{"formula": "Si4GeC2Sn", "sg": "Pm", "xc": "DFT-PBEsol", "volume [Å³/atom]": 16.3}